Computed values

monoclinic InGaS₂Se (Cm), (010) surface, 5.7 Å slab | r2SCAN+SOC | conduction band minimum below the vacuum level 4.1 eV